First-principles data

WRuB4 (P-6m2) | r2SCAN | volume: 9.2 A^3/atom